## H-terminated Si0.5Ge0.5(100)-(2×1) with one H per dimer atom, etch step (*Si)2(*SiH)GeH → the surface without it + GeH2(g) (GeH2 leaving, with its neighbour's H), at the Ge that starts bonded to H at 1.54, Si at 2.40, Si at 2.41 and Si at 2.44 Å, whose 2.41 Å bond breaks, whose 2.40 Å bond breaks, whose 2.44 Å bond breaks, 1.22 nm² cell
RPBE//r2SCAN+rVV10 results
remark: r2SCAN+rVV10 missed its lab check on barriers; for the first to leave a perfect terrace; one random arrangement of the alloy; other bonds change too; the products lie above the transition state; the saddle covers only part of the step
effective barrier (largest energy rise from an earlier to a later state along the pathway, including desorption): 4.41 eV

## inward diffusion of P at the Si/Ti-terminated C54-TiSi2(131) surface, axes a < b < c, 1.4 P atoms/nm², from its most stable site on the surface to that up to 2.15 Å deep
rev-vdW-DF2 results
remark: not checked against measurements; the saddle leads to a state with a displaced host atom
overall barrier height excluding zero-point energy: 3.90 eV
change in the energy barrier on including zero-point energy: 0 eV
prefactor of the rate constant at 300 °C: 2.7e+12 s⁻¹

## W(110) at a terrace loading of 0.9 Cl/nm², etch step *WCl2 + *Cl → WCl3(g) (the W is an adatom, and takes Cl from the terrace), periodic surface cell, 1.13 nm² in area
rev-vdW-DF2//r2SCAN+rVV10 results
remark: not checked against measurements; a higher saddle may lie on the way; the open-shell product is less sure
overall activation energy with desorption included, taken as the largest climb from any state to a later one: 6.65 eV

## (0001) surface of β-Si3N4 covered with NH2 (6.0 nm⁻²) and NH (6.0 nm⁻²), reaction N-H* + Al(NMe2)3 → N-Al(NMe2)2* + HNMe2 (first ligand exchange), simulation box cross-sectional area: 1.50 nm2
HSE06-D3(BJ)//r2SCAN+rVV10 with a ωB97M-V cluster correction results
remark: r2SCAN+rVV10 missed its lab check on barriers; the path ends above the lowest product, and the step's own rise may be far lower
effective barrier with desorption included (largest climb from any state to a later one along the reaction path): 1.56 eV